DFT results

When F on O's site in amorphous In-Zn oxide (In:Zn = 2:1) (mean over sites) is calculated with DD-PBE0 (remark: a learned potential made the glass; not checked against measurements; only 8 of 16 sites gave a value; some sites trap no further electrons; some of its traps are shallow in r2SCAN, and may ionise in a larger cell), the charge-state transition level (1+/1−) under the CBM is -0.82 eV.

When gaseous GeH(OMe)2 (name: hydridodimethoxogermanium) is calculated with ωB97M-V//ωB97X-D3(BJ) (remark: not checked against measurements), the VIE is 8.18 eV, the adiabatic ionization energy is 7.03 eV, the EA (vertical) is 1.19 eV, the EA (adiabatic) is 2.15 eV and the VDE of the anion is 2.77 eV.

We ran LDA on RP Ba3Hf2O7 ((001) thin film, 0% in-plane biaxial strain, I4/mmm, ideal Ruddlesden-Popper setting with a ≤ b) (remark: the same calculation in r2SCAN+rVV10 missed its lab check; r2SCAN+rVV10 missed a lab check of how strain shifts anatase's soft mode) and found that its soft phonon frequency for polarization along a is 104 1/cm, its ω_soft (E ∥ b) is 104 1/cm, its frequency of the soft mode polarized along c is 127 1/cm, its soft-mode fraction of the ionic dielectric tensor component ε_ion,aa is 0.26, its relative contribution of the soft mode to the lattice dielectric constant along b is 0.26 and its fractional soft-mode contribution to ε_ion along c is 0.23.

When the reaction OH(surface) + 1/2 F2(g) → F(surface) + 1/2 O2(g) + 1/2 H2(g) on hydroxylated anatase TiO2(001) (4.7 terminal OH nm⁻²) after exchange of 0.8 OH nm⁻² for F (surface unit cell of 1.28 nm²) is calculated with r2SCAN+rVV10 (remark: not checked against measurements), the mean ΔE_rxn from zero up to this coverage is -0.79 eV.